We ran a mean-field microkinetic model on r2SCAN+rVV10//rev-vdW-DF2 (worse than guessing on published processes) on thermal (plasma-free) ALD of Ir on Ir(111), IrH(PF3)4 + CH3OH chemistry (doses: 10 Pa for 2 s then 100 Pa for 10 s, with 5 s purges) (remark: this model missed its lab check; unlimited, CVD-like growth from an endless supply of gas, with solid C favoured) and found that its net Ir growth per cycle (200 °C) is 0.37 atoms/nm² and its net Ir growth per cycle (300 °C) is 0.38 atoms/nm².